[HSE06//r2SCAN+rVV10] restructured clean β-Si₃N₄(0001) after N-to-Cl exchange of 2.7 N nm⁻² at 3 Cl per N removed, reaction N(surface) + 3/2 Cl2(g) → 3 Cl(surface) + 1/2 N2(g), 1.50 nm² surface cell (remark: not checked against measurements; a rebuilt layer, which a real surface needn't reach; its edge-sharing tetrahedra may be unusually reactive): mean reaction energy (from zero up to this coverage) = -6.77 eV
[DFT-r2SCAN] diamond cubic silicon (Fd3̄m, #227), defect pair of a C interstitial defect and substitutional B, most stable geometry for each charge state: lowest principal value of the elastic dipole (positive if it expands the crystal) (charge -1, Fermi level at the valence band top) = -10.1 eV, middle principal value of the elastic dipole (positive if it expands the crystal) (charge -1, Fermi level at the valence band top) = -5.5 eV, highest principal value of the elastic dipole (positive if it expands the crystal) (charge -1, Fermi level at the valence band top) = 8.1 eV
[transition-state theory on r2SCAN+rVV10] AlN(0001) surface terminated by NH₂ on three quarters of the top Al and by NH₃ on the remaining quarter, dichlorobis(cyclopentadienyl)hafnium adsorbed, 10 Pa gas pressure, 1.00 nm² cell (remark: not checked against measurements; the polar slab has an unscreened field): log10 of the equilibrium fractional coverage by the intact molecule, ignoring reactions (250 °C) = -7.3
[DFT-r2SCAN] a-InGaZnO₄, In atom (bonded to 6 O; 3.35 Å from the defect) at an O vacancy holding one H (charge -1; as H on metal; the missing O was bonded to 2 In, 1 Ga and 1 Zn; nearest metals Zn at 1.6 Å, Ga at 2.2 Å, In at 2.4 Å, Ga at 3.1 Å and In at 3.3 Å) (remark: not checked against measurements; a learned potential made the glass; metals trap two of the electrons, and in HSE06 such forms are almost never as stable as charge +1; without the cell's charged background, about 0.2 eV higher per unit of positive charge; with the core hole its sign may differ): initial-state In 1s binding-energy shift (relative to its element's mean in the defect-free film) = 0.15 eV, initial-state In 1s binding-energy shift (relative to the same atom without the defect) = 0.17 eV
[ωB97X-D3(BJ)] gaseous IrCl2, name: iridium dichloride: zero-point energy = 0.061 eV
[HSE06 on r2SCAN+rVV10 geometries] Sc-substituted AlN in the layered hexagonal phase, kept flat, with Sc at 25% cation-site occupancy, Al₃₆Sc₁₂N₄₈ SQS supercell, one configuration, coherent with wurtzite (0001) at +1% biaxial strain (remark: not checked against measurements): highest filled level relative to the wurtzite film's (aligned at the anions) = 1.34 eV, lowest empty level relative to the wurtzite film's (aligned at the anions) = -0.43 eV
[a collision-limit estimate on r2SCAN-D4//PBE0-D3(BJ)] gas-phase reaction Mo(SiMe3)F5 → MoF5 + SiMe3 (remark: not checked against measurements): log10 of an upper bound on the high-pressure rate constant in s⁻¹ (200 °C) = 3.5, log10 of an upper bound on the high-pressure rate constant in s⁻¹ (300 °C) = 6.3, log10 of an upper bound on the high-pressure rate constant in s⁻¹ (400 °C) = 8.3
[rev-vdW-DF2] bare monoclinic WO3(001), ordered monolayer of the sulfonic acid C10H5F17O3S (R-SO3H → RSO3* + H*, R = 1H,1H,2H,2H-perfluorodecyl, H* on a surface anion), 3.69 molecules per nm², 2 per cell (remark: not checked against measurements; protons moved, so the layer isn't quite the equation's product): reaction energy per molecule (from the uncoated surface and the gas, negative if favourable) = -2.09 eV, reaction energy per area (from the uncoated surface and the gas, negative if favourable) = -7.7 eV/nm²
[BEEF-vdW on rescaled rev-vdW-DF2 geometries] F_Ti in TiSi₂(111) (C54 phase, Si-terminated, site depth 1.0 Å), unit cell with a < b < c, F leaves the site during geometry optimization (remark: the same calculation in rev-vdW-DF2 missed its lab check on pure metals; the clean surface is partly reconstructed): substitution energy (F taken from gaseous HF minus ½ H2, Ti returned to solid Ti) = 1.32 eV, segregation energy (from the like site 4.7 Å deep, negative if this site is favored) = -3.27 eV
[DFT (LDA)] polar o-ZrO₂ co-doped with cation-site Nb (12.5%) and anion-site N (6.25%), σ = 0, single SQS configuration, Zr₂₈Nb₄O₆₀N₄ (remark: not checked against measurements): mean optical permittivity = 6.01
[rev-vdW-DF2//r2SCAN+rVV10] a-SiO₂ with an OH site density of 4.1 sites/nm², reaction O-H* + SiH2(NEt2)2 → O-SiH(NEt2)2* + H2 (SiH2(NEt2)2 = bis(diethylamino)silane), 1.45 nm² supercell (remark: r2SCAN+rVV10 missed its lab check on barriers; one patch of a glass that a learned potential made; the slab has a lower form): transition-state energy (relative to the separated reactants) = 0.25 eV
[r2SCAN+rVV10] S on O's site near the interface of amorphous Al2O3 on monolayer MoS2, distance to interface 1 = 1.0 Å, in a-Al₂O₃, Al coordination number 3 (remark: one site in one model; includes a wider rearrangement of the stack; not converged with the cell's size; the same calculation in HSE06 missed its lab check): transition level above valence band of monolayer MoS2 (+2/0) = 0.36 eV
[DFT-HSE06] O vacancy with added S near the amorphous Al₂O₃/amorphous InGaZnO₄ interface, 0.2 Å from interface 1 on the amorphous InGaZnO₄ side (remark: one site in one model; a lower structure may be missing; includes a wider rearrangement of the stack; not checked against measurements): passivation reaction energy (negative if exothermic) exchanging atoms with orthorhombic S8 (Fermi level at mid-gap of amorphous InGaZnO4) = -1.04 eV, passivation reaction energy (negative if exothermic) from H2S, releasing H2 (Fermi level at mid-gap of amorphous InGaZnO4) = -0.61 eV
[r2SCAN with semicore states] amorphous In-Zn oxide (In:Zn = 2:1), O atom (bonded to 4 In at 2.14 to 2.25 Å), defect-free, quenched sample 2 (remark: such values missed their lab check; a learned potential made the glass): quadrupole coupling C_Q of ¹⁷O = -1.86 MHz
[CCSD(T)//PBE0-D3(BJ)] gas-phase reaction CH3CH(CH3)NCHCHNH → CH3CHCH3 + NHCHCHN (remark: not checked against measurements): reaction enthalpy at 298 K = 324.2 kJ/mol
[RPBE//rev-vdW-DF2] an adlayer of CHC on Cu(111), 0.9 nm² cell: mean formation energy per adsorbate (1.1 per nm², against CH4(g) and H2(g)) = 4.56 eV, mean formation energy per adsorbate (4.4 per nm², against CH4(g) and H2(g)) = 4.61 eV, mean formation energy per adsorbate (5.5 per nm², against CH4(g) and H2(g)) = 4.61 eV, mean formation energy per adsorbate (6.7 per nm², against CH4(g) and H2(g)) = 4.69 eV, mean formation energy per adsorbate (7.8 per nm², against CH4(g) and H2(g)) = 4.72 eV, mean formation energy per adsorbate (8.9 per nm², against CH4(g) and H2(g)) = 4.86 eV
[DFT-r2SCAN] amorphous InZnO_x (In/Zn = 5/1), O atom (bonded to 3 In; 2.72 Å from the defect) at an O vacancy (charge +2; the missing O was bonded to 3 In and 1 Zn; nearest metals Zn at 2.5 Å, In at 2.6 Å, In at 2.7 Å, In at 2.7 Å and In at 3.0 Å) (remark: not checked against measurements; a learned potential made the glass; without the cell's charged background, about 0.2 eV higher per unit of positive charge; with the core hole its sign may differ): initial-state O 1s binding-energy shift (relative to its element's mean in the defect-free film) = 0.34 eV, initial-state O 1s binding-energy shift (relative to the same atom without the defect) = 0.41 eV
[DFT-HSE06] Zn2SnO4 (P4122), Sb on Sn's site: distance from the Sb atom to its nearest neighbour, O (charge +1) = 1.96 Å, displacement of the Sb atom from the lattice site (charge +1) = 0.02 Å
[DFT-r2SCAN] tantalum (Ta) (Im3̄m, #229), tensile axis ∥ [110], all other σij = 0 (remark: past the first instability in r2SCAN): strain energy (at 10% tensile strain) = 85.0 meV/atom, strain energy (at 12.5% tensile strain) = 126.8 meV/atom, strain energy (at 15% tensile strain) = 179.7 meV/atom, strain energy (at 17.5% tensile strain) = 242.2 meV/atom, strain energy (at 20% tensile strain) = 311.3 meV/atom, strain energy (at 22.5% tensile strain) = 386.0 meV/atom
[DD-RSH-CAM] PbZrO3 (Pbam), Sn on Pb's site, on the 4g site with 4 O neighbours at a mean 2.50 Å: transition level above valence band (+2/0) = 1.77 eV, transition level below conduction band (+2/0) = 2.60 eV
[ωB97M-V//ωB97X-D3(BJ)] gas-phase reaction MoH2Cp2 + Si(OH)(OSiH3)3 → MoH(OSi(OSiH3)3)Cp2 + H2, second reactant: a molecular model of a lone silanol; surface modeled: silica: Eckart tunneling factor at the highest transition state (100 °C) = 1.3, Eckart tunneling factor at the highest transition state (200 °C) = 1.2, Eckart tunneling factor at the highest transition state (300 °C) = 1.1, Eckart tunneling factor at the highest transition state (400 °C) = 1.1
[LC-ωPBE-D3(BJ)/SMD//B3LYP-D4 with no outer waters] aqueous conversion of [Bi(C2H8NO)(OH)(H2O)5]³⁺ (distorted pentagonal bipyramidal, singlet, ligand bound by 1 alcohol OH, protonated at amine N and coordinated alcohol O) to [Bi(C2H8NO)(OH)(H2O)4]³⁺ (pentagonal pyramidal, singlet, ligand bound by 1 alcohol OH, protonated at amine N and coordinated alcohol O), balanced by liquid water; ligand, in any protonation state: ethanolamine (remark: not checked against measurements): standard Gibbs energy change at 25 °C = -8.6 kJ/mol
[rev-vdW-DF2] the reaction Mo((CH3)3CN)2Cl2* → Mo(CH3C(CH2)(CH3)N)((CH3)3CN)Cl2* + H* on Mo(110) precovered with 6.8 N per nm², 1.75 nm² cell (remark: this method missed its lab check on clean surfaces' barriers; the surface itself rearranges; the layer rearranges into a higher form than its reference, and a lower one may exist; it may split as it lands): activation barrier from the adsorbed reactant = 1.05 eV
[DFT-r2SCAN] titanium monosilicide (TiSi) (Pnma, #62), Co on the Si site (remark: not checked against measurements; it's magnetic in only some functionals): formation energy relative to that of Co's most stable site (extreme Ti-rich limit, where a native defect costs no energy) = 0.00 eV, formation energy relative to that of Co's most stable site (extreme Si-rich limit, where a native defect costs no energy) = 2.95 eV, formation energy relative to that of Co's most stable site (chemical potentials midway between their two extremes) = 0.00 eV
[LAK] interstitial N in a heterostructure of amorphous HfO₂ between TiN(001) electrodes, 2.2 angstrom from the electrode's outer atomic plane at interface no. 1, 8.6×10¹³ per square centimetre (remark: one site in one model; the defect moves or rebonds away from this site): number of Bader electrons that the electrode gains from the defect = -1.36, Bader charge of the N atom = -1.80 e
[DFT-r2SCAN] CuAu-I ordered In₀.₅Ga₀.₅As, antisite As on the Ga sublattice, atomically ordered alloy, global-minimum geometry for each charge state q (remark: one charge would lose its carrier to a band; not checked against measurements): transition level above valence band (+2/+1) = 0.00 eV, pressure coefficient of the transition level's height above the valence band (+2/+1) = 4 meV/GPa, pressure coefficient of the transition level's depth below the conduction band (+2/+1) = 92 meV/GPa
[transition-state theory on optB88-vdW//r2SCAN+rVV10] a-TiO₂ with an OH site density of 4.1 sites/nm², MoO2Cl2 adsorbed on a full inhibitor layer of bis(dimethylamino)dimethylsilane (bound by SiMe2(NMe2)2 + H* → SiC4H12N* + C2H7N; 2.0 per nm²), less one molecule per cell,, 1.46 nm² supercell (remark: not checked against measurements; one patch of a glass that a learned potential made; with estimated vibrations): Arrhenius activation energy of molecular desorption (400 °C) = 1.02 eV, log10 of the rate constant of molecular desorption in s⁻¹ (250 °C) = 7.5, log10 of the rate constant of molecular desorption in s⁻¹ (400 °C) = 9.7, log10 of the rate constant of molecular desorption in s⁻¹ (550 °C) = 11.1
[ωB97M-V//ωB97X-D3(BJ)] dissociative electron attachment to gas-phase SiCl₃Br yielding SiCl₃⁻ + Br (remark: not checked against measurements): thermochemical threshold energy at 0 K = 0.88 eV
[PBEsol ΔSCF on r2SCAN+rVV10 geometries] bare Rh(111), O atom (in C2CoNO3; bonded to C; one of 2 alike) of reacted Co(CO)3(NO) (split into C2CoNO3 (on Rh) and CO (on Rh)), coverage 1.01 per nm² (remark: not checked against measurements; other products may be lower): core-level O 1s binding-energy shift (relative to O bonded to C in gaseous Co(CO)3(NO), after adding the adsorbate-free surface's work function) = -3.63 eV
[DFT-HSE06] wurtzite Al₀.₇₅Sc₀.₂₅N containing 2.08 at.% gadolinium relative to total cations, σ = 0, monodomain, single SQS configuration, Al₃₅Sc₁₂GdN₄₈ (remark: not checked against measurements): piezoelectric constant e33 = 2.23 C/m², piezoelectric constant e31 = -0.70 C/m², piezoelectric constant e15 = -0.29 C/m², piezoelectric constant e31,f of a clamped film = -1.86 C/m²
[r2SCAN+rVV10] t-ZrO₂:Ga (P42/nmc) with 6.25% Ga on the cation sublattice and 1.56% charge-compensating V_O on the O sublattice, +1% biaxial strain relative to the polar phase's (111) plane, lowest-energy orientation for this phase, one Zr₃₀Ga₂O₆₃ SQS cell: effective coordination number of Ga = 4.0, mean bond length of Ga = 1.898 Å, effective coordination number of Zr = 6.4, mean bond length of Zr = 2.144 Å, effective coordination number of O = 3.1, mean bond length of O = 2.126 Å
[DFT-HSE06] β-gallium oxide (C2/m, #12), Ga-site vacancy, charge 0, spin 1/2, on the Ga site with 4 O at a mean 1.84 Å, about C1 symmetry, nucleus: O with 1 O at 1.31 Å and 1 Ga at 1.99 Å, 1.31 Å from the atom with the most spin (remark: this charge is never the stable one): net p spin on the atom (in its PAW sphere) = 0.307 electrons